Relaxed structures from a DFT study of atomic N adsorbed on Ir(211) precovered with 9.1 NH per nm²

They can include metastable forms and reference structures, such as a clean host or a free molecule. Learned potentials proposed many of the starting structures, and made any amorphous part.

A slab (H10Ir72N11), relaxed in rev-vdW-DF2 with the first 36 atoms held:
93
Lattice="10.5678 0 0 -2.1136 10.3543 0 0 0 25" pbc="T T F"
Ir 9.511 0.863 6
Ir 7.397 2.589 6
Ir 5.284 4.314 6
Ir 3.17 6.04 6
Ir 1.057 7.766 6
Ir -1.057 9.492 6
Ir 3.523 0 6.788
Ir 1.409 1.726 6.788
Ir -0.705 3.451 6.788
Ir 7.75 5.177 6.788
Ir 5.636 6.903 6.788
Ir 3.523 8.629 6.788
Ir 5.988 0.863 7.575
Ir 3.875 2.589 7.575
Ir 1.761 4.314 7.575
Ir -0.352 6.04 7.575
Ir 8.102 7.766 7.575
Ir 5.988 9.492 7.575
Ir 0 0 8.363
Ir 8.454 1.726 8.363
Ir 6.341 3.451 8.363
Ir 4.227 5.177 8.363
Ir 2.114 6.903 8.363
Ir 0 8.629 8.363
Ir 2.466 0.863 9.151
Ir 0.352 2.589 9.151
Ir 8.806 4.314 9.151
Ir 6.693 6.04 9.151
Ir 4.579 7.766 9.151
Ir 2.466 9.492 9.151
Ir 7.045 0 9.938
Ir 4.932 1.726 9.938
Ir 2.818 3.451 9.938
Ir 0.705 5.177 9.938
Ir -1.409 6.903 9.938
Ir 7.045 8.629 9.938
Ir 9.506 0.857 10.703
Ir 7.394 2.581 10.714
Ir 5.283 4.3 10.701
Ir 3.16 6.035 10.696
Ir 1.053 7.76 10.715
Ir -1.062 9.486 10.711
Ir 3.52 8.626 11.446
Ir 1.408 1.722 11.468
Ir 9.854 3.454 11.469
Ir 7.744 5.17 11.451
Ir 5.612 6.886 11.477
Ir 1.411 10.343 11.458
Ir 5.987 0.852 12.298
Ir 3.867 2.571 12.32
Ir 1.742 4.291 12.306
Ir -0.36 6.032 12.324
Ir 8.099 7.768 12.282
Ir 5.998 9.507 12.295
Ir 4.209 5.157 13.035
Ir 8.414 1.681 13.127
Ir 6.282 3.427 13.13
Ir 2.108 6.846 13.11
Ir -0.038 8.564 13.133
Ir 8.418 10.308 13.133
Ir 6.666 6.08 13.78
Ir 4.634 7.721 13.842
Ir 2.52 9.495 13.841
Ir 2.504 0.861 13.937
Ir 0.399 2.644 13.894
Ir 8.771 4.338 13.934
Ir 7.054 0.033 14.735
Ir 4.989 1.71 14.725
Ir 2.881 3.597 14.721
Ir 0.774 5.209 14.734
Ir 9.121 6.941 14.719
N 2.932 7.711 14.714
Ir 7.029 8.596 14.71
N 0.698 0.873 14.768
N 9.167 2.578 14.766
N 6.93 4.392 14.787
N 0.747 9.429 14.768
H 0.379 0.609 15.711
H 8.968 2.203 15.704
H 6.585 4.121 15.718
H 0.588 9.049 15.712
N 4.379 3.156 15.908
N 0.056 6.59 15.923
N 6.491 10.077 15.943
N 5.918 0.75 16.174
N 1.826 4.378 16.189
N 7.971 7.645 16.155
H 2.32 5.026 16.827
H 6.343 1.292 16.945
H 4.195 2.978 16.905
H -0.08 6.396 16.925
H 8.382 8.181 16.937
H 6.245 9.769 16.897

A slab (H10Ir72N11), relaxed in rev-vdW-DF2 with the first 36 atoms held:
93
Lattice="10.5678 0 0 -2.1136 10.3543 0 0 0 25" pbc="T T F"
Ir 9.511 0.863 6
Ir 7.397 2.589 6
Ir 5.284 4.314 6
Ir 3.17 6.04 6
Ir 1.057 7.766 6
Ir -1.057 9.492 6
Ir 3.523 0 6.788
Ir 1.409 1.726 6.788
Ir -0.705 3.451 6.788
Ir 7.75 5.177 6.788
Ir 5.636 6.903 6.788
Ir 3.523 8.629 6.788
Ir 5.988 0.863 7.575
Ir 3.875 2.589 7.575
Ir 1.761 4.314 7.575
Ir -0.352 6.04 7.575
Ir 8.102 7.766 7.575
Ir 5.988 9.492 7.575
Ir 0 0 8.363
Ir 8.454 1.726 8.363
Ir 6.341 3.451 8.363
Ir 4.227 5.177 8.363
Ir 2.114 6.903 8.363
Ir 0 8.629 8.363
Ir 2.466 0.863 9.151
Ir 0.352 2.589 9.151
Ir 8.806 4.314 9.151
Ir 6.693 6.04 9.151
Ir 4.579 7.766 9.151
Ir 2.466 9.492 9.151
Ir 7.045 0 9.938
Ir 4.932 1.726 9.938
Ir 2.818 3.451 9.938
Ir 0.705 5.177 9.938
Ir -1.409 6.903 9.938
Ir 7.045 8.629 9.938
Ir 9.503 0.855 10.721
Ir 7.387 2.579 10.711
Ir 5.282 4.304 10.702
Ir 3.16 6.034 10.701
Ir 1.055 7.75 10.701
Ir -1.075 9.491 10.7
Ir 1.42 1.736 11.44
Ir 9.857 3.448 11.469
Ir 7.733 5.173 11.483
Ir 5.615 6.893 11.495
Ir 3.522 8.623 11.47
Ir 1.398 10.326 11.473
Ir 5.993 0.867 12.287
Ir 3.878 2.586 12.288
Ir 1.747 4.3 12.307
Ir -0.373 6.027 12.321
Ir 8.107 7.769 12.278
Ir 5.999 9.497 12.302
Ir 4.197 5.15 13.031
Ir -0.008 8.617 13.028
Ir 8.422 1.672 13.13
Ir 6.29 3.425 13.125
Ir 2.08 6.87 13.131
Ir 8.452 10.298 13.136
Ir 2.502 0.825 13.808
Ir 2.431 9.505 13.815
Ir 0.402 2.579 13.876
Ir 6.675 6.08 13.886
Ir 4.527 7.738 13.898
Ir 8.806 4.357 13.963
Ir 7.012 0.065 14.722
Ir 4.909 1.672 14.713
Ir 2.917 3.552 14.712
Ir 0.784 5.167 14.709
Ir -1.222 6.976 14.705
N 0.775 0.8 14.79
N 9.183 2.571 14.767
N 6.963 4.336 14.788
N 2.726 7.837 14.768
Ir 6.998 8.714 14.76
N 5.791 7.159 15.354
H 0.445 0.56 15.735
H 8.985 2.148 15.688
H 6.606 4.058 15.715
N 4.425 3.161 15.925
N 8.518 8.222 15.868
N 0.198 6.565 15.986
N 6.436 10.223 15.988
N 1.881 4.388 16.123
H 0.908 7.306 16.137
N 5.867 0.742 16.152
H 5.537 6.82 16.291
H -1.667 8.694 16.696
H 6.263 1.279 16.941
H 4.172 2.908 16.893
H 2.293 4.985 16.857
H 6.113 9.868 16.906

A slab (H10Ir72N11), relaxed in rev-vdW-DF2 with the first 36 atoms held:
93
Lattice="10.5678 0 0 -2.1136 10.3543 0 0 0 25" pbc="T T F"
Ir 9.511 0.863 6
Ir 7.397 2.589 6
Ir 5.284 4.314 6
Ir 3.17 6.04 6
Ir 1.057 7.766 6
Ir -1.057 9.492 6
Ir 3.523 0 6.788
Ir 1.409 1.726 6.788
Ir -0.705 3.451 6.788
Ir 7.75 5.177 6.788
Ir 5.636 6.903 6.788
Ir 3.523 8.629 6.788
Ir 5.988 0.863 7.575
Ir 3.875 2.589 7.575
Ir 1.761 4.314 7.575
Ir -0.352 6.04 7.575
Ir 8.102 7.766 7.575
Ir 5.988 9.492 7.575
Ir 0 0 8.363
Ir 8.454 1.726 8.363
Ir 6.341 3.451 8.363
Ir 4.227 5.177 8.363
Ir 2.114 6.903 8.363
Ir 0 8.629 8.363
Ir 2.466 0.863 9.151
Ir 0.352 2.589 9.151
Ir 8.806 4.314 9.151
Ir 6.693 6.04 9.151
Ir 4.579 7.766 9.151
Ir 2.466 9.492 9.151
Ir 7.045 0 9.938
Ir 4.932 1.726 9.938
Ir 2.818 3.451 9.938
Ir 0.705 5.177 9.938
Ir -1.409 6.903 9.938
Ir 7.045 8.629 9.938
Ir 9.506 0.857 10.703
Ir 7.394 2.581 10.714
Ir 5.282 4.299 10.701
Ir 3.16 6.035 10.696
Ir 1.052 7.76 10.714
Ir -1.063 9.486 10.71
Ir 3.52 8.626 11.446
Ir 1.408 1.722 11.468
Ir 9.854 3.454 11.469
Ir 7.743 5.17 11.451
Ir 5.611 6.886 11.477
Ir 1.41 10.342 11.458
Ir 5.986 0.851 12.298
Ir 3.867 2.57 12.32
Ir 1.742 4.29 12.307
Ir -0.361 6.032 12.325
Ir 8.098 7.768 12.282
Ir 5.997 9.506 12.295
Ir 4.208 5.156 13.035
Ir 8.414 1.679 13.126
Ir 6.281 3.426 13.13
Ir 2.108 6.845 13.11
Ir -0.038 8.563 13.132
Ir 8.417 10.307 13.134
Ir 6.665 6.08 13.781
Ir 4.633 7.721 13.843
Ir 2.519 9.495 13.84
Ir 2.502 0.861 13.936
Ir 0.398 2.643 13.894
Ir 8.77 4.337 13.932
Ir 7.053 0.034 14.734
Ir 4.988 1.71 14.727
Ir 2.881 3.596 14.722
Ir 0.774 5.208 14.735
Ir 9.121 6.941 14.719
N 2.931 7.711 14.713
Ir 7.027 8.596 14.711
N 0.696 0.872 14.77
N 9.166 2.577 14.764
N 6.931 4.392 14.787
N 0.746 9.428 14.767
H 0.378 0.609 15.712
H 8.966 2.201 15.701
H 6.588 4.119 15.719
H 0.586 9.049 15.711
N 4.375 3.153 15.912
N 0.054 6.586 15.923
N 6.489 10.077 15.944
N 5.915 0.746 16.175
N 1.823 4.372 16.191
N 7.968 7.643 16.154
H 2.318 5.018 16.828
H 6.34 1.285 16.947
H 4.19 2.976 16.91
H -0.08 6.397 16.925
H 8.378 8.179 16.938
H 6.241 9.769 16.898

A slab (H10Ir72N11), relaxed in rev-vdW-DF2 with the first 36 atoms held:
93
Lattice="10.5678 0 0 -2.1136 10.3543 0 0 0 25" pbc="T T F"
Ir 9.511 0.863 6
Ir 7.397 2.589 6
Ir 5.284 4.314 6
Ir 3.17 6.04 6
Ir 1.057 7.766 6
Ir -1.057 9.492 6
Ir 3.523 0 6.788
Ir 1.409 1.726 6.788
Ir -0.705 3.451 6.788
Ir 7.75 5.177 6.788
Ir 5.636 6.903 6.788
Ir 3.523 8.629 6.788
Ir 5.988 0.863 7.575
Ir 3.875 2.589 7.575
Ir 1.761 4.314 7.575
Ir -0.352 6.04 7.575
Ir 8.102 7.766 7.575
Ir 5.988 9.492 7.575
Ir 0 0 8.363
Ir 8.454 1.726 8.363
Ir 6.341 3.451 8.363
Ir 4.227 5.177 8.363
Ir 2.114 6.903 8.363
Ir 0 8.629 8.363
Ir 2.466 0.863 9.151
Ir 0.352 2.589 9.151
Ir 8.806 4.314 9.151
Ir 6.693 6.04 9.151
Ir 4.579 7.766 9.151
Ir 2.466 9.492 9.151
Ir 7.045 0 9.938
Ir 4.932 1.726 9.938
Ir 2.818 3.451 9.938
Ir 0.705 5.177 9.938
Ir -1.409 6.903 9.938
Ir 7.045 8.629 9.938
Ir 9.503 0.85 10.702
Ir 7.389 2.58 10.702
Ir 5.28 4.313 10.722
Ir 3.167 6.035 10.705
Ir 1.062 7.761 10.688
Ir -1.072 9.485 10.705
Ir 7.758 5.19 11.431
Ir 1.404 1.707 11.484
Ir -0.69 3.417 11.503
Ir 5.64 6.902 11.467
Ir 3.523 8.637 11.472
Ir 1.392 10.348 11.495
Ir 5.983 0.878 12.295
Ir 3.878 2.598 12.277
Ir 1.791 4.324 12.264
Ir -0.37 6.036 12.281
Ir 8.092 7.744 12.326
Ir 5.973 9.467 12.325
Ir 8.437 1.707 13.046
Ir -0.016 8.605 13.018
Ir 6.328 3.404 13.137
Ir 2.065 6.857 13.107
Ir 8.403 10.303 13.134
Ir 4.184 5.133 13.164
Ir 8.801 4.308 13.774
Ir 2.457 0.802 13.909
Ir 0.272 2.575 13.895
Ir 6.739 6.029 13.936
Ir 4.569 7.81 13.892
Ir 2.438 9.487 13.884
Ir 0.629 5.174 14.603
Ir 7.19 0.091 14.73
Ir 4.989 1.7 14.734
Ir 2.767 3.497 14.735
Ir -1.204 7.037 14.733
Ir 7.032 8.654 14.746
N 0.661 0.815 14.792
N 7.121 4.213 14.801
N 4.94 6.063 14.787
N 2.74 7.749 14.77
N 3.718 0.213 15.367
N 1.036 3.504 15.556
H 6.971 3.752 15.716
H 2.396 7.45 15.698
H 0.437 0.533 15.753
H 4.693 5.831 15.755
N 4.208 3.104 15.904
N 6.585 1.526 15.953
N 0.239 6.498 16.034
N 8.444 8.175 15.972
N 5.951 9.489 16.196
H 1.356 10.224 16.304
H 4.822 3.749 16.42
H 6.347 1.177 16.897
H -0.12 6.095 16.915
H 6.451 10.055 16.902
H 8.498 8.249 16.993

A slab (H10Ir72N11), relaxed in rev-vdW-DF2 with the first 36 atoms held:
93
Lattice="10.5678 0 0 -2.1136 10.3543 0 0 0 25" pbc="T T F"
Ir 9.511 0.863 6
Ir 7.397 2.589 6
Ir 5.284 4.314 6
Ir 3.17 6.04 6
Ir 1.057 7.766 6
Ir -1.057 9.492 6
Ir 3.523 0 6.788
Ir 1.409 1.726 6.788
Ir -0.705 3.451 6.788
Ir 7.75 5.177 6.788
Ir 5.636 6.903 6.788
Ir 3.523 8.629 6.788
Ir 5.988 0.863 7.575
Ir 3.875 2.589 7.575
Ir 1.761 4.314 7.575
Ir -0.352 6.04 7.575
Ir 8.102 7.766 7.575
Ir 5.988 9.492 7.575
Ir 0 0 8.363
Ir 8.454 1.726 8.363
Ir 6.341 3.451 8.363
Ir 4.227 5.177 8.363
Ir 2.114 6.903 8.363
Ir 0 8.629 8.363
Ir 2.466 0.863 9.151
Ir 0.352 2.589 9.151
Ir 8.806 4.314 9.151
Ir 6.693 6.04 9.151
Ir 4.579 7.766 9.151
Ir 2.466 9.492 9.151
Ir 7.045 0 9.938
Ir 4.932 1.726 9.938
Ir 2.818 3.451 9.938
Ir 0.705 5.177 9.938
Ir -1.409 6.903 9.938
Ir 7.045 8.629 9.938
Ir 9.5 0.86 10.7
Ir 7.397 2.572 10.698
Ir 5.27 4.311 10.703
Ir 3.164 6.031 10.723
Ir 1.05 7.76 10.707
Ir -1.058 9.484 10.704
Ir 5.649 6.912 11.443
Ir 1.387 1.718 11.511
Ir -0.703 3.443 11.471
Ir 7.741 5.156 11.479
Ir 3.517 8.628 11.463
Ir 1.392 10.352 11.486
Ir 5.962 0.852 12.324
Ir 3.878 2.592 12.281
Ir 1.778 4.313 12.301
Ir -0.356 6.042 12.284
Ir 8.103 7.765 12.289
Ir 5.979 9.475 12.296
Ir 6.335 3.445 13.029
Ir 8.414 10.325 13.038
Ir 8.418 1.689 13.118
Ir 4.214 5.119 13.138
Ir 2.079 6.854 13.125
Ir -0.054 8.602 13.132
Ir 8.781 4.34 13.796
Ir 6.728 6.018 13.811
Ir 2.43 0.891 13.889
Ir 4.618 7.768 13.863
Ir 0.272 2.57 13.95
Ir 2.463 9.543 13.978
Ir 5.16 1.798 14.723
Ir 0.691 5.242 14.723
Ir -1.382 6.826 14.715
Ir 7.067 8.701 14.709
Ir 4.998 10.35 14.716
N 9.004 2.645 14.799
Ir 2.791 3.505 14.761
N 4.996 5.983 14.78
N 2.836 7.75 14.765
N 0.626 9.506 14.798
N 1.568 1.97 15.363
H 8.528 2.368 15.682
H 4.662 5.764 15.729
H 2.637 7.33 15.688
H 0.339 9.212 15.741
N 4.288 2.998 15.903
N 8.477 8.204 15.921
N 6.687 1.49 15.977
N 2.248 5.004 15.991
N -0.251 6.155 16.076
N 5.933 9.401 16.169
H 1.341 1.638 16.31
H 4.671 3.516 16.704
H 6.364 1.153 16.9
H 1.919 4.673 16.914
H 8.379 8.082 16.937
H 6.389 9.987 16.89
